Calculated properties

Formula & Case & Theory & Remark & Result \\
\hline
amorphous In-Zn-O with In:Zn = 5:1 & In atom (bonded to 6 O at 2.12 to 2.59 Å), quenched sample no. 5, free of defects & HSE06 on r2SCAN geometries & such values missed their lab check, which had only other elements; a learned potential made the glass & C_Q (e²qQ/h) of ¹¹⁵In 156 MHz \\
nitrogen-vacancy–hydrogen complex near the interface of Si$_{3}$N$_{4}$-capped polar Al$_{0.25}$Ga$_{0.75}$N & 1.2 Å into amorphous Si$_{3}$N$_{4}$ from interface 1 (metal-polar Al$_{0.25}$Ga$_{0.75}$N(0001)/Si$_{3}$N$_{4}$) & HSE06 hybrid DFT & one site in one model; the passivant doesn't stay bonded at the defect; its depth differs with its charge; this method missed its lab check & isotropic 29Si hyperfine parameter at the most spin-polarized atom in charge state +3 -183.4 MHz \\
zinc monoxide (ZnO) & point defect $\mathrm{Ir_{Zn}}$, charge +1, spin 1, about Cs symmetry, nucleus: Zn with 4 O at 1.96 to 1.99 Å, 3.19 Å from the atom with the most spin, mean of 2 alike & DD-PBE0 on HSE06 geometries & the isotropic part lacks core polarization & ⁶⁷Zn Fermi contact parameter a -2.35 MHz; Zn-67 anisotropic HFCC A$_{dip}$ (A∥ = A$_{iso}$ + 2A_dip) -0.37 MHz \\
Ta diffusion along the coincidence interface of Ru(0001) with Si-terminated 3C-SiC(111) & near-coincidence 4:3 cell, rotated through 30°, SiC layer under 1.4% and 1.4% in-plane strain & r2SCAN meta-GGA & this method missed its lab check; an idealized interface & E$_{segr}$ vs the solute in its ground-state site in bulk Ru (<0 = bound) -0.90 eV \\
H interstitial close to the Si(001)/HfSiO$_{4}$ interface & 0.2 Å into amorphous HfSiO$_{4}$ from interface 2 (lower Si(001)/HfSiO$_{4}$ interface), bonded to 1 O at charge +1 and to 1 Si at charge -1 & HISS & one site in one model; its depth differs with its charge; the same calculation in HSE06 missed its lab check & Hubbard U of the defect level, U_eff, with q = 0 as the middle charge state 0.34 eV \\
initially bare MgO(100), then modified (O replaced by 2 Cl: 5.7 per nm²) & recoil ejection of MgCl from the surface, kick along the outward normal to the group MgCl as a whole with ligands that it shared with its neighbours, which has 5 Mg-Cl and 1 Cl-Mg bonds to the surface and whose Mg lies 1.42 Å below the highest atom, 1.41 nm² cell at 0 K & HSE06 on r2SCAN geometries & not checked against measurements & neutral MgCl removal energy at frozen geometry 7.68 eV \\
monolayer PtS2 on a polar monolayer of CuBiP2S6 & √3×√3 on 1×1 cells, rotated by 30°, the polar layer strained to fit, the polar layer's dipole towards PtS2, which lies on its side with the Cu & optB86b-vdW & not checked against measurements & vacuum-aligned VBM (upper-side vacuum) -6.065 eV; CBM energy referenced to the top-surface vacuum level -4.737 eV \\
2×1-reconstructed Ge(001), otherwise H-terminated & reaction SiH2Cl2(g) → SiH2Cl* + Cl* (dissociative adsorption; SiH2Cl goes to the Ge atom and Cl to the Ga atom) at the two atoms of one dimer (bare Ge and bare Ga), 2.56 nm² slab cell & HSE06-D3(BJ)//r2SCAN+rVV10 & not checked against measurements; its electronic state is in doubt & reaction energy from separated reactants to product -1.27 eV \\